Simulation summary

r²SCAN predicts that Nd2CoO4 (space group I4/mmm) has a formation energy of -2.82 eV per atom. BEEF-vdW predicts that Pd3CuSn2Sb6 (space group R-3) has a formation energy of -0.16 eV per atom. r²SCAN gives Be2Zn2STe3 (space group R3m) (+3.38% shear strain between [11-20] and [0001]) a calculated band gap of 1.20 eV. r²SCAN+D3(BJ)-ATM predicts that CdZr3Se (space group Cmcm) has a volume of 22.1 Å³ per atom. GGA-PBEsol predicts that In3GaTe4 (space group Pmmm) (-0.8% uniaxial strain along [010]) has a density of states within about 0.2 eV of the Fermi level of 0.439 states/eV per atom, an energy relative to the unstrained cell of 0.257 meV/atom and a uniaxial stress, positive in tension of -0.514 GPa. r²SCAN-L gives LiHfPd2 (space group Fm-3m) a formation energy of -0.58 eV per atom. vdW-DF-cx gives NbSnS2Se2 (space group P-3m1) (+1% biaxial strain in the (0001) plane, other dimensions held) a density of states within about 0.2 eV of the Fermi level of 0.397 states/eV per atom. r²SCAN gives FeCdGa5 (space group Ama2) a formation energy of 0.12 eV per atom. TASK gives SnSiO4 (space group F-43m) (remark: doubtful) a hole mass (harmonic mean over directions) of 2.792 m_e. GGA-PBEsol predicts that RbKAg2Cl6 (space group P-1) (at 4 GPa) has a volume of 23.0 Å³ per atom. AK13 predicts that CdZn3O4 (space group R-3m) (remark: doubtful) has a mean electronic relative permittivity of 4.836 and a long-wavelength refractive index (mean over directions) of 2.199. PET-MAD-S 1.6 (machine-learned potential) predicts that InB4P2As3 (space group Imm2) has a bulk modulus of 121 GPa. GGA-PBEsol gives BaMo2O4 (space group Imma) a formation energy of -1.83 eV per atom. HSE gives Ta3WO8 (space group I4/mmm) a volume of 10.1 Å³ per atom. MS-PBEl gives KHg2F5 (space group Immm) a calculated smallest direct gap of 2.086 eV. r²SCAN gives PtAl3 (space group P6_3/mmc) a density of 7.284 g/cm³, a mean distance to the nearest neighbour of 2.509 Å, a lattice constant a of 4.367 Å, a lattice constant c of 7.619 Å and a mean distance from the Pt site to its 11 nearest neighbours of 2.692 Å.